Computed values

Within MACE-MPA-0 (machine-learned potential), Sc2MoS (R-3m) is found to have a formation energy of -0.6 eV/atom.
Within SCAN, Mn3TaHf2 (R-3m, no. 166) (remark: doubtful: it includes the strain energy of another functional's geometry) is found to have a formation energy of -0.1 eV/atom.
InAg2SbSe4 (Aem2, no. 39) was studied in hybrid DFT (HSE06), where its formation energy equals -0.3 eV/atom.
BiScBa2O6 (Fm-3m, no. 225) was studied in TPSS, where its formation energy equals -2.5 eV/atom.
Within SevenNet-l3i5 (machine-learned potential), Cu5Ni6Ru (Immm, no. 71) is found to have a formation energy of 0.1 eV/atom.
In2Co2Ir2FeMn (P-4m2, no. 115) was studied in DFT (PBEsol), where its formation energy equals 0.0 eV/atom.
Within optPBE-vdW, Pd6TaSc (Cmmm, no. 65) (remark: doubtful: it includes the strain energy of another functional's geometry) is found to have a formation energy of -0.7 eV/atom.
Within DFT (PBEsol), InGaAl5Sb7 (R3m) is found to have a formation energy of -0.1 eV/atom.
Hf2MoAs6 (C222) was studied in r2SCAN+rVV10 (remark: doubtful: it includes the strain energy of another functional's geometry), where its formation energy equals -0.4 eV/atom.
Within hybrid DFT (HSE06), CrNa6S4 (P6_3mc, no. 186) (remark: doubtful: it includes the strain energy of another functional's geometry) is found to have a formation energy of -1.1 eV/atom.
Within DFT (LDA), In2TeSe (P63mc) is found to have a formation energy of -0.4 eV/atom.
Within GAM, GeSi5 (R32, no. 155) is found to have a formation energy of 0.0 eV/atom.